When conduction electrons in monoclinic PZO (PbZrO<sub>3</sub>) (#8) is calculated with r2SCAN with spin–orbit coupling, the highest power factor over relaxation time (with a coefficient of at least 100 microvolt per K, 600 K) is 7.5 ×10¹⁰ W/(m K² s) and the highest power factor over relaxation time (with a coefficient of at least 100 microvolt per K, 900 K) is 15 ×10¹⁰ W/(m K² s).